Relaxed structures from a DFT study of a Ga vacancy near the interface of pseudomorphic Al0.25Ga0.75N on GaN(0001)

They can include metastable forms and reference structures, such as a clean host or a free molecule. Learned potentials proposed many of the starting structures, and made any amorphous part.

A periodic cell (Al20Ga139N160, charge +2, net moment 1 μB), relaxed in HSE06:
319
Lattice="12.7344 0 0 0 11.0283 0 0 0 25.7721" pbc="T T T"
N 0.013 1.846 0.716
N 3.197 1.845 0.671
N 9.562 1.848 0.666
N 6.38 1.851 0.71
N 1.604 4.6 0.716
N 4.793 4.603 0.705
N 7.969 4.604 0.708
N 11.154 4.6 0.709
N 0.013 7.357 0.673
N 3.2 7.359 0.714
N 6.382 7.358 0.666
N 9.561 7.36 0.712
N 1.608 10.114 0.72
N 4.789 10.114 0.713
N 7.971 10.115 0.712
N 11.152 10.115 0.717
Ga 1.609 0.928 1.343
Ga 4.784 0.928 1.339
Ga 7.975 0.929 1.337
Ga 11.148 0.929 1.339
Ga 3.199 3.678 1.339
Ga 9.561 3.678 1.339
Ga 1.601 6.442 1.342
Ga 4.795 6.441 1.341
Ga 7.966 6.442 1.342
Ga 11.158 6.441 1.339
Ga 0.011 9.19 1.342
Ga 6.38 9.19 1.342
Ga 0.011 3.682 1.351
Ga 6.38 3.685 1.353
Ga 3.198 9.195 1.356
Ga 9.561 9.196 1.354
N 1.599 0.921 3.297
N 4.78 0.919 3.296
N 7.966 0.919 3.294
N 11.145 0.921 3.295
N 0.004 3.677 3.302
N 3.191 3.676 3.296
N 6.373 3.679 3.305
N 9.554 3.676 3.296
N 1.597 6.436 3.298
N 4.784 6.435 3.299
N 7.961 6.436 3.299
N 11.148 6.435 3.296
N 0.005 9.189 3.297
N 3.191 9.19 3.308
N 6.373 9.187 3.299
N 9.554 9.19 3.306
Ga 0.004 1.838 3.93
Ga 3.188 1.838 3.931
Ga 6.373 1.837 3.927
Ga 9.555 1.838 3.932
Ga 1.597 4.596 3.929
Ga 4.779 4.598 3.934
Ga 7.965 4.598 3.934
Ga 11.146 4.596 3.929
Ga 3.189 7.35 3.935
Ga 0.004 7.353 3.933
Ga 6.372 7.352 3.94
Ga 9.554 7.351 3.934
Ga 1.595 10.11 3.931
Ga 4.783 10.109 3.934
Ga 7.962 10.109 3.934
Ga 11.148 10.11 3.93
N 3.181 1.832 5.889
N 6.366 1.832 5.886
N 9.55 1.832 5.89
N 12.731 1.833 5.889
N 1.588 4.59 5.888
N 4.772 4.594 5.897
N 7.959 4.594 5.897
N 11.141 4.591 5.887
N 3.183 7.344 5.899
N 6.365 7.347 5.904
N 9.546 7.345 5.897
N 12.731 7.348 5.891
N 1.587 10.104 5.89
N 4.778 10.101 5.898
N 7.954 10.102 5.897
N 11.141 10.104 5.889
Ga 1.587 0.913 6.518
Ga 4.773 0.916 6.514
Ga 7.957 0.915 6.516
Ga 11.141 0.912 6.52
Ga 3.176 3.67 6.514
Ga 6.365 3.668 6.514
Ga 9.553 3.67 6.517
Ga 12.73 3.67 6.52
Ga 1.584 6.426 6.518
Ga 4.774 6.429 6.532
Ga 7.955 6.429 6.532
Ga 11.141 6.426 6.518
Ga 3.178 9.186 6.517
Ga 6.366 9.182 6.533
Ga 9.551 9.185 6.519
Ga 12.73 9.184 6.523
N 1.58 0.907 8.48
N 4.765 0.911 8.476
N 7.953 0.909 8.478
N 11.136 0.903 8.482
N 3.168 3.664 8.476
N 6.358 3.66 8.476
N 9.549 3.665 8.477
N 12.722 3.666 8.485
N 1.574 6.421 8.482
N 4.77 6.427 8.513
N 7.944 6.426 8.512
N 11.133 6.421 8.48
N 3.169 9.182 8.482
N 6.361 9.173 8.517
N 9.546 9.18 8.483
N 12.722 9.176 8.487
Ga 3.169 1.825 9.101
Ga 6.359 1.821 9.103
Ga 9.548 1.827 9.104
Ga 12.723 1.827 9.11
Ga 1.578 4.584 9.109
Ga 4.761 4.568 9.092
Ga 7.954 4.569 9.095
Ga 11.133 4.588 9.116
Ga 3.156 7.345 9.097
Ga 6.359 7.339 9.138
Ga 9.553 7.345 9.104
Ga 12.717 7.34 9.116
Ga 1.574 10.101 9.109
Ga 4.755 10.106 9.096
Ga 7.965 10.106 9.105
Ga 11.135 10.098 9.119
N 3.163 1.818 11.063
N 6.355 1.812 11.066
N 9.547 1.82 11.062
N 12.718 1.821 11.074
N 1.574 4.583 11.076
N 4.749 4.556 11.056
N 7.953 4.553 11.055
N 11.126 4.594 11.083
N 3.137 7.341 11.066
N 9.549 7.339 11.071
N 12.703 7.336 11.085
N 1.568 10.093 11.075
N 4.747 10.107 11.064
N 7.967 10.106 11.077
N 11.125 10.087 11.089
N 6.35 7.332 11.222
Ga 4.679 6.372 11.636
Ga 6.355 9.257 11.646
Ga 1.572 0.903 11.702
Ga 4.753 0.918 11.699
Ga 7.959 0.923 11.703
Ga 11.13 0.9 11.707
Ga 3.151 3.645 11.697
Ga 9.55 3.646 11.709
Ga 6.354 3.65 11.684
Ga 12.713 3.659 11.696
Ga 1.547 6.415 11.709
Ga 8.019 6.361 11.661
Ga 11.122 6.422 11.74
Ga 3.157 9.181 11.689
Ga 9.543 9.163 11.723
Ga 12.717 9.172 11.715
N 6.338 3.653 13.623
N 4.748 6.418 13.649
Al 6.343 7.323 13.606
N 3.168 9.17 13.649
N 1.604 0.913 13.669
N 4.729 0.911 13.668
N 7.978 0.924 13.669
N 11.1 0.904 13.671
N 3.158 3.619 13.666
N 9.544 3.618 13.656
N 12.711 3.66 13.65
N 1.518 6.435 13.683
N 7.914 6.395 13.655
N 11.097 6.451 13.736
N 9.523 9.136 13.702
N 12.715 9.133 13.683
N 6.357 9.16 13.66
Ga 4.761 4.555 14.249
Al 3.164 1.812 14.255
Ga 6.352 1.826 14.28
Al 9.549 1.825 14.269
Ga 12.717 1.82 14.281
Ga 7.936 4.537 14.344
Ga 1.565 4.572 14.278
Ga 11.117 4.572 14.294
Ga 3.141 7.338 14.26
Al 12.683 7.337 14.29
Ga 1.571 10.091 14.284
Ga 4.753 10.09 14.265
Ga 7.958 10.11 14.274
Ga 11.127 10.085 14.296
Ga 9.444 7.307 14.372
N 3.17 1.801 16.156
N 6.332 1.829 16.239
N 9.589 1.8 16.16
N 0.004 1.853 16.241
N 7.923 4.394 16.2
N 4.788 4.541 16.213
N 1.553 4.561 16.242
N 12.661 7.334 16.191
N 3.163 7.366 16.231
N 4.759 10.035 16.235
N 1.624 10.06 16.247
N 8.007 10.118 16.236
N 11.172 4.564 16.25
N 11.107 10.055 16.255
N 9.35 7.341 16.506
Ga 7.986 0.994 16.838
Ga 3.145 3.608 16.842
Al 6.398 3.662 16.813
Ga 9.527 3.664 16.811
Al 12.723 3.654 16.846
Ga 1.585 0.896 16.851
Ga 4.749 0.928 16.851
Ga 11.147 0.907 16.854
Ga 4.486 6.231 16.942
Ga 1.505 6.411 16.852
Ga 11.101 6.377 16.918
Al 3.179 9.172 16.857
Al 9.544 9.243 16.91
Ga 12.728 9.166 16.868
Ga 6.415 9.467 16.958
N 8.084 7.058 17.148
N 8.074 6.66 18.521
N 0.026 3.685 18.735
N 6.383 3.7 18.711
N 3.206 9.198 18.738
N 1.644 0.943 18.803
N 4.756 0.949 18.801
N 8.01 0.965 18.794
N 11.138 0.957 18.808
N 3.207 3.649 18.793
N 9.592 3.652 18.781
N 1.596 6.46 18.8
N 4.853 6.468 18.768
N 11.229 6.457 18.843
N 0.024 9.161 18.818
N 6.386 9.207 18.814
N 9.591 9.257 18.774
Ga 8.001 4.606 19.278
Al 6.416 7.398 19.334
Al 3.195 1.847 19.418
Ga 0.024 1.86 19.421
Ga 6.388 1.865 19.409
Al 9.579 1.86 19.408
Ga 1.603 4.595 19.421
Ga 4.813 4.572 19.425
Ga 11.18 4.589 19.428
Al 0.044 7.366 19.434
Ga 3.194 7.388 19.436
Ga 9.664 7.432 19.431
Ga 1.614 10.119 19.426
Ga 4.757 10.137 19.446
Ga 11.184 10.148 19.442
Ga 8.016 10.158 19.457
N 6.413 7.362 21.218
N 3.207 1.852 21.298
N 9.57 1.857 21.292
N 7.951 4.63 21.263
N 0.034 7.368 21.311
N 0.025 1.889 21.37
N 6.39 1.897 21.356
N 1.585 4.589 21.368
N 4.828 4.596 21.355
N 11.202 4.589 21.371
N 3.218 7.402 21.366
N 9.581 7.412 21.358
N 1.651 10.103 21.372
N 4.767 10.104 21.376
N 8.014 10.113 21.382
N 11.14 10.111 21.384
Al 6.403 3.706 21.944
Ga 1.621 0.937 21.986
Ga 4.792 0.946 21.985
Ga 11.156 0.948 21.988
Ga 7.988 0.952 21.986
Al 0.024 3.687 21.985
Ga 3.204 3.679 21.983
Ga 9.565 3.695 21.95
Ga 1.612 6.446 21.991
Ga 11.183 6.448 21.983
Ga 4.824 6.455 21.962
Ga 7.983 6.456 21.96
Ga 0.027 9.197 21.995
Al 3.205 9.205 21.991
Ga 6.394 9.189 21.97
Al 9.58 9.214 21.99
N 6.395 3.695 23.837
N 1.646 0.95 23.933
N 4.763 0.952 23.929
N 8.01 0.953 23.93
N 11.125 0.954 23.934
N 3.207 3.649 23.928
N 0.02 3.688 23.87
N 9.561 3.654 23.906
N 1.582 6.463 23.934
N 4.838 6.468 23.909
N 7.944 6.467 23.906
N 11.196 6.466 23.928
N 0.02 9.163 23.939
N 3.204 9.2 23.872
N 6.387 9.155 23.916
N 9.57 9.202 23.87
Al 3.203 1.849 24.549
Ga 0.019 1.855 24.542
Ga 6.387 1.863 24.533
Al 9.566 1.856 24.542
Ga 1.607 4.602 24.543
Ga 4.806 4.605 24.526
Ga 7.973 4.608 24.532
Ga 11.162 4.602 24.532
Ga 3.208 7.367 24.539
Al 6.389 7.362 24.544
Ga 9.569 7.369 24.537
Ga 1.616 10.118 24.546
Ga 4.792 10.117 24.537
Ga 7.98 10.118 24.536
Ga 11.156 10.121 24.543
Al 0.02 7.363 24.551

A periodic cell (Al20Ga139N160, charge +1), relaxed in HSE06:
319
Lattice="12.7344 0 0 0 11.0283 0 0 0 25.7721" pbc="T T T"
N -0.001 1.841 0.717
N 3.183 1.839 0.673
N 6.366 1.841 0.718
N 9.55 1.839 0.674
N 1.589 4.595 0.718
N 4.776 4.595 0.718
N 7.956 4.595 0.717
N 11.143 4.595 0.718
N -0.001 7.353 0.673
N 3.183 7.355 0.718
N 6.367 7.353 0.672
N 9.55 7.355 0.717
N 1.593 10.109 0.717
N 4.772 10.109 0.718
N 7.96 10.109 0.718
N 11.14 10.109 0.718
Ga 1.596 0.922 1.342
Ga 4.769 0.923 1.343
Ga 7.963 0.923 1.344
Ga 11.137 0.923 1.343
Ga 3.182 3.671 1.343
Ga 9.55 3.671 1.343
Ga 1.586 6.437 1.343
Ga 4.779 6.437 1.343
Ga 7.953 6.437 1.343
Ga 11.146 6.437 1.343
Ga -0.001 9.185 1.343
Ga 6.366 9.185 1.343
Ga -0.001 3.676 1.356
Ga 6.366 3.677 1.356
Ga 3.182 9.191 1.356
Ga 9.55 9.191 1.356
N 1.592 0.921 3.297
N 4.772 0.921 3.297
N 7.96 0.921 3.298
N 11.14 0.921 3.297
N 3.183 3.675 3.297
N 6.366 3.677 3.305
N 9.549 3.675 3.297
N 12.733 3.677 3.305
N 1.589 6.435 3.297
N 4.776 6.435 3.297
N 7.956 6.435 3.298
N 11.143 6.435 3.297
N -0.001 9.189 3.297
N 3.182 9.191 3.305
N 6.366 9.189 3.297
N 9.55 9.191 3.305
Ga -0.001 1.838 3.933
Ga 3.182 1.839 3.936
Ga 6.366 1.838 3.933
Ga 9.55 1.839 3.936
Ga 1.591 4.596 3.932
Ga 4.773 4.596 3.933
Ga 7.959 4.596 3.934
Ga 11.141 4.596 3.933
Ga -0.001 7.353 3.936
Ga 3.182 7.352 3.933
Ga 6.366 7.353 3.937
Ga 9.55 7.352 3.933
Ga 1.59 10.111 3.933
Ga 4.775 10.11 3.933
Ga 7.957 10.11 3.933
Ga 11.142 10.111 3.933
N -0.001 1.838 5.889
N 3.182 1.839 5.89
N 6.366 1.839 5.889
N 9.55 1.839 5.891
N 1.591 4.596 5.888
N 4.774 4.596 5.89
N 7.958 4.596 5.89
N 11.141 4.596 5.89
N -0.001 7.353 5.891
N 3.182 7.353 5.889
N 6.366 7.353 5.892
N 9.549 7.353 5.89
N 1.59 10.111 5.888
N 4.774 10.11 5.889
N 7.957 10.11 5.89
N 11.142 10.11 5.889
Ga 1.59 0.919 6.522
Ga 4.774 0.92 6.521
Ga 7.957 0.92 6.52
Ga 11.142 0.92 6.521
Ga -0.001 3.676 6.52
Ga 3.181 3.677 6.52
Ga 6.366 3.677 6.521
Ga 9.55 3.677 6.521
Ga 1.591 6.433 6.52
Ga 4.773 6.434 6.521
Ga 7.958 6.434 6.522
Ga 11.141 6.434 6.521
Ga -0.001 9.192 6.521
Ga 3.182 9.191 6.52
Ga 6.365 9.192 6.521
Ga 9.55 9.191 6.521
N 1.59 0.919 8.479
N 4.773 0.92 8.478
N 7.957 0.921 8.477
N 11.142 0.92 8.478
N -0.001 3.676 8.48
N 3.181 3.676 8.477
N 6.366 3.677 8.482
N 9.549 3.677 8.48
N 1.59 6.433 8.478
N 4.773 6.434 8.48
N 7.958 6.434 8.482
N 11.141 6.434 8.48
N -0.001 9.192 8.478
N 3.181 9.191 8.48
N 6.365 9.191 8.48
N 9.55 9.191 8.482
Ga -0.001 1.838 9.11
Ga 3.181 1.839 9.108
Ga 6.365 1.836 9.108
Ga 9.55 1.838 9.105
Ga 1.591 4.596 9.11
Ga 4.771 4.595 9.105
Ga 7.959 4.596 9.108
Ga 11.142 4.596 9.106
Ga 0 7.354 9.106
Ga 3.18 7.353 9.107
Ga 6.365 7.354 9.106
Ga 9.55 7.353 9.108
Ga 1.589 10.111 9.111
Ga 4.772 10.112 9.107
Ga 7.957 10.113 9.105
Ga 11.145 10.112 9.108
N 0 1.836 11.071
N 3.181 1.839 11.066
N 6.365 1.834 11.069
N 9.55 1.837 11.064
N 1.593 4.598 11.071
N 4.768 4.595 11.065
N 7.96 4.596 11.075
N 11.142 4.596 11.066
N 0.001 7.354 11.064
N 3.179 7.352 11.067
N 6.365 7.354 11.071
N 9.55 7.351 11.075
N 1.588 10.111 11.072
N 4.773 10.113 11.068
N 7.956 10.116 11.066
N 11.146 10.113 11.069
Ga 1.592 0.92 11.704
Ga 4.769 0.921 11.701
Ga 7.96 0.924 11.702
Ga 11.141 0.922 11.702
Ga 0.001 3.676 11.691
Ga 3.179 3.673 11.702
Ga 6.359 3.673 11.681
Ga 9.556 3.671 11.693
Ga 1.588 6.435 11.701
Ga 4.767 6.431 11.688
Ga 7.957 6.435 11.688
Ga 11.15 6.432 11.693
Ga -0.001 9.189 11.703
Ga 3.181 9.191 11.691
Ga 6.365 9.199 11.688
Ga 9.55 9.199 11.681
N 0 3.676 13.645
N 6.358 3.676 13.634
N 3.183 9.189 13.646
N 9.547 9.199 13.634
N 1.62 0.935 13.669
N 4.742 0.937 13.668
N 7.987 0.942 13.671
N 11.112 0.939 13.668
N 3.181 3.641 13.669
N 9.556 3.642 13.658
N 1.56 6.45 13.667
N 4.797 6.445 13.653
N 11.175 6.447 13.658
N 7.928 6.452 13.685
N 6.368 9.167 13.653
N 12.732 9.155 13.67
Ga 7.956 4.591 14.232
Al 6.356 7.359 14.201
Ga 9.553 7.357 14.232
Ga 0.001 1.84 14.279
Al 3.18 1.837 14.266
Ga 6.361 1.84 14.276
Al 9.552 1.84 14.263
Ga 1.589 4.595 14.278
Ga 4.771 4.593 14.274
Ga 11.147 4.594 14.272
Al 0 7.353 14.263
Ga 3.18 7.353 14.276
Ga 1.592 10.108 14.281
Ga 4.771 10.111 14.276
Ga 7.959 10.114 14.274
Ga 11.142 10.113 14.276
N 6.162 7.471 16.09
N 3.178 1.837 16.166
N 9.557 1.831 16.166
N 0.005 1.875 16.241
N 6.354 1.859 16.241
N 7.925 4.324 16.165
N 1.56 4.579 16.241
N 4.795 4.573 16.242
N 11.181 4.574 16.24
N 0.01 7.354 16.165
N 3.178 7.385 16.239
N 9.77 7.518 16.165
N 1.623 10.09 16.242
N 4.74 10.094 16.239
N 7.989 10.103 16.242
N 11.124 10.106 16.24
Ga 1.598 0.919 16.847
Ga 4.751 0.919 16.849
Ga 7.963 0.938 16.85
Ga 11.151 0.931 16.85
Al 0.011 3.671 16.844
Ga 3.168 3.66 16.849
Ga 1.586 6.432 16.849
Ga 0.005 9.184 16.848
Al 3.181 9.188 16.843
Al 6.303 3.639 16.868
Ga 9.603 3.647 16.87
Ga 4.741 6.405 16.872
Ga 11.197 6.406 16.869
Ga 6.373 9.235 16.872
Al 9.555 9.264 16.868
N -0.001 3.677 18.736
N 6.356 3.673 18.744
N 3.182 9.189 18.735
N 9.549 9.202 18.744
N 1.623 0.938 18.804
N 4.738 0.939 18.805
N 7.99 0.94 18.807
N 11.113 0.94 18.805
N 3.182 3.639 18.806
N 9.559 3.634 18.811
N 1.559 6.45 18.804
N 4.799 6.449 18.811
N 11.183 6.447 18.81
N -0.001 9.152 18.805
N 6.365 9.164 18.811
N 7.93 6.45 19.046
Ga 0.004 1.847 19.418
Al 3.178 1.839 19.415
Ga 6.36 1.835 19.423
Al 9.555 1.829 19.419
Ga 7.953 4.536 19.427
Ga 1.584 4.591 19.419
Ga 4.773 4.589 19.432
Ga 11.157 4.587 19.431
Al 0.009 7.355 19.418
Ga 3.17 7.364 19.421
Al 6.313 7.384 19.431
Ga 9.599 7.387 19.426
Ga 1.597 10.108 19.415
Ga 4.755 10.114 19.421
Ga 7.964 10.113 19.431
Ga 11.147 10.114 19.422
N 3.182 1.839 21.301
N 9.551 1.837 21.303
N 0.001 7.353 21.302
N 6.36 7.357 21.31
N 0 1.876 21.371
N 6.365 1.874 21.373
N 1.558 4.577 21.371
N 4.805 4.577 21.378
N 7.926 4.569 21.378
N 11.175 4.577 21.377
N 3.182 7.39 21.372
N 9.557 7.394 21.378
N 1.623 10.091 21.369
N 4.741 10.092 21.372
N 7.99 10.093 21.377
N 11.111 10.092 21.372
Ga 1.599 0.923 21.981
Ga 4.763 0.924 21.984
Ga 7.966 0.927 21.987
Ga 11.137 0.925 21.984
Al 0.002 3.675 21.984
Ga 3.179 3.665 21.985
Al 6.361 3.672 21.988
Ga 9.555 3.663 21.989
Ga 1.583 6.437 21.984
Ga 4.775 6.435 21.99
Ga 7.952 6.438 21.98
Ga 11.156 6.437 21.989
Ga 0.001 9.182 21.983
Al 3.181 9.191 21.983
Ga 6.365 9.19 21.99
Al 9.552 9.197 21.988
N 1.625 0.939 23.932
N 4.74 0.939 23.934
N 7.992 0.94 23.935
N 11.107 0.94 23.934
N 3.182 3.637 23.934
N 9.55 3.637 23.936
N -0.001 3.676 23.872
N 6.365 3.676 23.874
N 1.557 6.453 23.934
N 4.808 6.453 23.936
N 7.924 6.453 23.93
N 11.177 6.453 23.936
N -0.001 9.151 23.933
N 3.183 9.191 23.871
N 6.366 9.152 23.936
N 9.55 9.192 23.873
Ga 0 1.843 24.541
Al 3.182 1.838 24.549
Ga 6.366 1.843 24.543
Ga 1.586 4.593 24.542
Ga 4.778 4.592 24.543
Ga 7.953 4.593 24.541
Ga 11.148 4.593 24.543
Ga 3.182 7.359 24.542
Al 6.366 7.353 24.55
Ga 9.55 7.358 24.541
Ga 1.595 10.108 24.54
Ga 4.768 10.107 24.542
Ga 7.963 10.108 24.543
Ga 11.139 10.108 24.542
Al 9.551 1.838 24.552
Al 0 7.354 24.55

A periodic cell (Al20Ga139N160, charge +1, net moment 4 μB), relaxed in HSE06:
319
Lattice="12.7344 0 0 0 11.0283 0 0 0 25.7721" pbc="T T T"
N -0.001 1.841 0.717
N 3.182 1.839 0.672
N 6.366 1.841 0.718
N 9.55 1.839 0.674
N 1.589 4.595 0.717
N 4.776 4.595 0.718
N 7.956 4.595 0.717
N 11.143 4.595 0.718
N -0.001 7.353 0.673
N 3.182 7.356 0.718
N 6.367 7.353 0.672
N 9.549 7.355 0.716
N 1.593 10.109 0.716
N 4.772 10.109 0.718
N 7.96 10.109 0.718
N 11.14 10.109 0.717
Ga 1.595 0.923 1.342
Ga 4.769 0.923 1.343
Ga 7.963 0.923 1.343
Ga 11.137 0.923 1.343
Ga 3.182 3.671 1.343
Ga 9.55 3.672 1.343
Ga 1.586 6.437 1.343
Ga 4.779 6.437 1.343
Ga 7.953 6.437 1.343
Ga 11.146 6.437 1.343
Ga -0.001 9.186 1.342
Ga 6.366 9.185 1.343
Ga -0.001 3.677 1.355
Ga 6.366 3.677 1.356
Ga 3.182 9.191 1.356
Ga 9.55 9.191 1.355
N 1.592 0.921 3.296
N 4.772 0.921 3.297
N 7.96 0.921 3.298
N 11.14 0.921 3.297
N 3.183 3.675 3.297
N 6.366 3.677 3.305
N 9.549 3.675 3.297
N 12.733 3.677 3.305
N 1.589 6.435 3.297
N 4.776 6.435 3.297
N 7.956 6.435 3.297
N 11.143 6.435 3.297
N -0.001 9.189 3.297
N 3.182 9.191 3.305
N 6.366 9.189 3.297
N 9.55 9.191 3.305
Ga -0.001 1.838 3.932
Ga 3.182 1.839 3.935
Ga 6.366 1.838 3.932
Ga 9.55 1.839 3.936
Ga 1.591 4.597 3.932
Ga 4.773 4.597 3.933
Ga 7.959 4.597 3.933
Ga 11.141 4.597 3.933
Ga -0.001 7.353 3.936
Ga 3.183 7.352 3.933
Ga 6.366 7.353 3.936
Ga 9.55 7.352 3.933
Ga 1.59 10.111 3.932
Ga 4.775 10.111 3.933
Ga 7.957 10.111 3.933
Ga 11.142 10.111 3.933
N -0.001 1.838 5.888
N 3.182 1.839 5.89
N 6.366 1.839 5.888
N 9.55 1.839 5.89
N 1.591 4.596 5.888
N 4.774 4.596 5.889
N 7.958 4.597 5.89
N 11.141 4.596 5.889
N -0.001 7.353 5.89
N 3.183 7.353 5.889
N 6.366 7.353 5.891
N 9.55 7.353 5.89
N 1.59 10.111 5.888
N 4.775 10.11 5.889
N 7.958 10.11 5.889
N 11.142 10.11 5.889
Ga 1.59 0.92 6.521
Ga 4.774 0.92 6.52
Ga 7.957 0.92 6.519
Ga 11.142 0.92 6.52
Ga -0.001 3.677 6.52
Ga 3.182 3.677 6.52
Ga 6.366 3.677 6.52
Ga 9.55 3.677 6.521
Ga 1.591 6.434 6.52
Ga 4.774 6.434 6.521
Ga 7.958 6.434 6.522
Ga 11.141 6.434 6.521
Ga -0.001 9.192 6.521
Ga 3.182 9.191 6.52
Ga 6.366 9.192 6.521
Ga 9.55 9.191 6.521
N 1.59 0.919 8.479
N 4.774 0.92 8.477
N 7.958 0.921 8.476
N 11.142 0.92 8.478
N 0 3.676 8.479
N 3.181 3.676 8.477
N 6.366 3.677 8.481
N 9.549 3.677 8.479
N 1.59 6.433 8.477
N 4.774 6.435 8.48
N 7.958 6.434 8.482
N 11.141 6.435 8.479
N 0 9.192 8.478
N 3.181 9.192 8.479
N 6.365 9.191 8.48
N 9.55 9.191 8.482
Ga 0 1.838 9.11
Ga 3.182 1.839 9.107
Ga 6.365 1.836 9.107
Ga 9.55 1.837 9.105
Ga 1.592 4.596 9.109
Ga 4.771 4.595 9.104
Ga 7.959 4.596 9.108
Ga 11.143 4.596 9.105
Ga 0.001 7.354 9.105
Ga 3.18 7.353 9.107
Ga 6.365 7.354 9.106
Ga 9.551 7.352 9.108
Ga 1.589 10.111 9.11
Ga 4.773 10.112 9.107
Ga 7.957 10.113 9.105
Ga 11.145 10.112 9.108
N 0 1.836 11.07
N 3.181 1.839 11.065
N 6.365 1.834 11.068
N 9.55 1.837 11.063
N 1.593 4.597 11.07
N 4.768 4.595 11.064
N 7.96 4.597 11.075
N 11.143 4.596 11.065
N 0.001 7.355 11.063
N 3.179 7.352 11.067
N 6.366 7.354 11.071
N 9.55 7.351 11.075
N 1.588 10.111 11.071
N 4.773 10.113 11.067
N 7.956 10.116 11.065
N 11.147 10.113 11.068
Ga 1.592 0.92 11.703
Ga 4.769 0.921 11.7
Ga 7.96 0.924 11.701
Ga 11.142 0.922 11.701
Ga 0.001 3.675 11.69
Ga 3.18 3.673 11.701
Ga 6.359 3.673 11.68
Ga 9.557 3.671 11.691
Ga 1.588 6.435 11.7
Ga 4.767 6.431 11.688
Ga 7.957 6.435 11.688
Ga 11.151 6.432 11.691
Ga 0 9.189 11.702
Ga 3.181 9.191 11.691
Ga 6.365 9.199 11.688
Ga 9.551 9.2 11.681
N 0 3.676 13.644
N 6.358 3.675 13.632
N 3.184 9.189 13.645
N 9.548 9.2 13.633
N 1.621 0.935 13.668
N 4.742 0.937 13.667
N 7.987 0.942 13.67
N 11.113 0.939 13.667
N 3.181 3.641 13.668
N 9.557 3.641 13.656
N 1.561 6.45 13.666
N 4.797 6.445 13.652
N 11.177 6.446 13.656
N 7.928 6.452 13.688
N 6.368 9.168 13.652
N 12.732 9.155 13.669
Ga 7.957 4.589 14.231
Al 6.355 7.36 14.2
Ga 9.556 7.358 14.231
Ga 0.002 1.84 14.278
Al 3.18 1.838 14.265
Ga 6.361 1.839 14.275
Al 9.553 1.839 14.262
Ga 1.589 4.595 14.278
Ga 4.772 4.593 14.273
Ga 11.147 4.594 14.271
Al 0.001 7.353 14.262
Ga 3.18 7.353 14.275
Ga 1.592 10.108 14.28
Ga 4.771 10.111 14.275
Ga 7.96 10.114 14.273
Ga 11.143 10.113 14.275
N 6.153 7.477 16.087
N 3.179 1.838 16.165
N 9.558 1.829 16.165
N 0.006 1.876 16.24
N 6.354 1.858 16.239
N 7.927 4.314 16.161
N 1.561 4.579 16.24
N 4.796 4.574 16.241
N 11.182 4.574 16.239
N 0.012 7.354 16.164
N 3.177 7.385 16.239
N 9.779 7.522 16.16
N 1.623 10.091 16.241
N 4.739 10.096 16.239
N 7.989 10.102 16.242
N 11.126 10.107 16.239
Ga 1.598 0.919 16.846
Ga 4.75 0.92 16.848
Ga 7.963 0.937 16.849
Ga 11.152 0.931 16.849
Al 0.011 3.671 16.843
Ga 3.168 3.661 16.848
Ga 1.587 6.432 16.848
Ga 0.005 9.184 16.847
Al 3.181 9.188 16.842
Al 6.304 3.638 16.867
Ga 9.604 3.644 16.868
Ga 4.74 6.406 16.872
Ga 11.199 6.407 16.868
Ga 6.372 9.236 16.872
Al 9.556 9.265 16.867
N -0.001 3.678 18.736
N 6.356 3.674 18.743
N 3.182 9.189 18.735
N 9.549 9.202 18.743
N 1.623 0.938 18.803
N 4.737 0.94 18.804
N 7.99 0.941 18.806
N 11.113 0.94 18.804
N 3.182 3.64 18.805
N 9.559 3.635 18.809
N 4.799 6.449 18.811
N 11.182 6.448 18.809
N 1.558 6.45 18.804
N -0.001 9.152 18.804
N 6.364 9.164 18.811
N 7.928 6.452 19.055
Ga 0.003 1.848 19.417
Al 3.178 1.84 19.415
Ga 6.36 1.836 19.423
Al 9.555 1.83 19.419
Ga 7.952 4.537 19.427
Ga 1.583 4.591 19.418
Ga 4.772 4.589 19.431
Ga 11.156 4.588 19.43
Al 0.009 7.356 19.417
Ga 3.17 7.365 19.421
Al 6.312 7.385 19.435
Ga 9.598 7.388 19.426
Ga 1.597 10.108 19.414
Ga 4.754 10.114 19.421
Ga 7.964 10.113 19.431
Ga 11.147 10.114 19.421
N 3.182 1.839 21.301
N 9.55 1.838 21.302
N 0 7.353 21.302
N 6.358 7.358 21.313
N -0.001 1.877 21.37
N 6.365 1.875 21.372
N 1.558 4.578 21.371
N 4.805 4.577 21.377
N 7.926 4.569 21.378
N 11.174 4.577 21.376
N 3.181 7.39 21.372
N 9.557 7.395 21.378
N 1.623 10.091 21.368
N 4.74 10.092 21.372
N 7.99 10.093 21.377
N 11.111 10.093 21.371
Ga 1.598 0.924 21.98
Ga 4.763 0.925 21.984
Ga 7.966 0.928 21.986
Ga 11.137 0.925 21.983
Al 0.001 3.676 21.984
Ga 3.179 3.666 21.984
Al 6.361 3.673 21.988
Ga 9.555 3.664 21.988
Ga 1.582 6.437 21.983
Ga 4.774 6.436 21.99
Ga 7.951 6.439 21.98
Ga 11.156 6.437 21.988
Ga 0.001 9.183 21.982
Al 3.18 9.192 21.983
Ga 6.364 9.191 21.99
Al 9.552 9.198 21.988
N 1.625 0.94 23.932
N 4.739 0.94 23.934
N 7.992 0.941 23.935
N 11.107 0.94 23.933
N 3.182 3.637 23.934
N 9.55 3.637 23.936
N -0.001 3.677 23.872
N 6.365 3.677 23.874
N 1.556 6.454 23.933
N 4.807 6.454 23.937
N 7.924 6.454 23.93
N 11.176 6.454 23.936
N -0.001 9.152 23.932
N 3.182 9.191 23.871
N 6.366 9.153 23.937
N 9.55 9.192 23.873
Ga 0 1.844 24.54
Al 3.182 1.839 24.549
Ga 6.365 1.844 24.543
Ga 1.586 4.594 24.541
Ga 4.777 4.593 24.543
Ga 7.953 4.593 24.541
Ga 11.147 4.593 24.542
Ga 3.181 7.36 24.542
Al 6.366 7.353 24.549
Ga 9.55 7.359 24.541
Ga 1.595 10.108 24.54
Ga 4.768 10.108 24.542
Ga 7.963 10.109 24.543
Ga 11.138 10.108 24.541
Al 9.55 1.839 24.551
Al 0 7.354 24.55
